MgCl2(10-14), reaction Mg* + 2 Cl* + 2 H(Me2amd)(g) → Mg vacancy + Mg(Me2amd)2(g) + 2 HCl(g) (Me2amd = N,N'-dimethylacetamidinate) at a top Mg atom (originally bonded to 5 Cl), 1.56 nm² cell by r2SCAN+rVV10 (remark: this method missed its lab check on which materials etch) -> energy change of the overall reaction per etched atom 3.96 eV
CuCl2 (bulk) [C2/m], etch reaction CuCl2(s) + 2 Hdmae(g) → Cu(dmae)2(g) + 2 HCl(g) (dmae = 2-dimethylaminoethoxide) by RPBE//r2SCAN+rVV10 (remark: only r2SCAN+rVV10 has a lab check's verdict) -> energy change of the overall reaction per etched atom 1.37 eV
ZrF4 (bulk) [C2/c], etch reaction ZrF4(s) + 3 HBr(g) → ZrFBr3(g) + 3 HF(g) by RPBE//r2SCAN+rVV10 (remark: only r2SCAN+rVV10 has a lab check's verdict) -> energy change of the overall reaction per etched atom 1.08 eV
MgF2(110), reaction Mg* + 2 F* + CH4(g) → Mg vacancy + MgF(CH3)(g) + HF(g) at a top Mg atom (originally bonded to 5 F), 1.58 nm² cell by RPBE//r2SCAN+rVV10 (remark: r2SCAN+rVV10 missed its lab check on which materials etch) -> energy change of the overall reaction per etched atom 6.30 eV